Calculated properties

crystal  space group  method  depth of the polar well [meV per atom]  barrier to reversing the polarisation [meV per atom]
SrCa3Hf4O12  Pm  r²SCAN, an upper bound  51.7  51.7